{"formula": "Si/Pd(111)", "case": "1.7 Si/nm², most stable site", "xc": "rev-vdW-DF2", "Δr_max (host atoms) [Å]": 0.07, "energy cost of distorting the host lattice [eV]": 0.06}
{"formula": "transition state for diffusion of S into the Al-terminated γ-TiAl(110) surface", "case": "indices of the four-atom cell, 1.5 S atoms/nm², between its most stable site on the surface and that up to 2.15 Å deep", "xc": "rev-vdW-DF2", "remark": "the saddle leads to a state with a displaced host atom", "Δr_max (host atoms) [Å]": 2.53, "energy cost of distorting the host lattice [eV]": 3.39}
{"formula": "atomic B on the Cu(110) surface", "case": "1.8 B atoms/nm², most stable site", "xc": "rev-vdW-DF2", "Δr_max (host atoms) [Å]": 0.26, "energy cost of distorting the host lattice [eV]": 0.32}
{"formula": "subsurface F_i beneath Co/Si-terminated CoSi(100)", "case": "F in its lowest-energy position at 2.15–4.3 Å depth, 1.3 atoms nm⁻²", "xc": "rev-vdW-DF2", "Δr_max (host atoms) [Å]": 0.90, "energy cost of distorting the host lattice [eV]": 2.24}
{"formula": "saddle-point configuration for an inward F hop at the (Ni,Si)-terminated NiSi(010) surface", "case": "axes b < a < c, 1.7 F atoms/nm², between its most stable site on the surface and that up to 2.15 Å deep", "xc": "rev-vdW-DF2", "remark": "the saddle leads to a state with a displaced host atom", "Δr_max (host atoms) [Å]": 1.24, "energy cost of distorting the host lattice [eV]": 1.71}
{"formula": "subsurface interstitial B under the ferromagnetic Ni(111) surface", "case": "B: 2.1 at./nm², strongest-binding site ≤ 2.15 Å deep", "xc": "rev-vdW-DF2", "Δr_max (host atoms) [Å]": 0.31, "energy cost of distorting the host lattice [eV]": 0.83}